Calculations on H2O2 adsorbed on β-Si3N4(0001) with 6.0 F and 6.0 NH per nm² (coverage 0.67 per nm², intact) with r2SCAN+rVV10 yield a shortest hydrogen bond (O-H···F, from the adsorbate's H to the acceptor) of 1.89 Å, a largest change in O-H bond length on adsorption of 0.005 Å and a largest change in O-O bond length on adsorption of 0.000 Å.
With r2SCAN+rVV10, we obtain for NH₃ adsorbed on Si-CH₃-terminated a-SiO₂ (4.1 Si-CH₃ nm⁻²) (molecularly adsorbed at 0.69 per nm²) (remark: one small patch, and a learned potential made the glass) a shortest hydrogen bond (N-H···O, from the adsorbate's H to the acceptor) of 2.17 Å and a largest change in N-H bond length on adsorption of 0.002 Å.
With r2SCAN+rVV10, we obtain for Sb(NMe2)3 adsorbed on hydroxylated α-Al2O3(0001), with 15.3 bridging OH per nm² (molecularly adsorbed at 0.73 per nm²) a shortest hydrogen bond (O-H···N, from the surface's H to the acceptor) of 1.87 Å, a largest change in Sb-N bond length on adsorption of 0.037 Å and a largest change in C-N bond length on adsorption of 0.013 Å.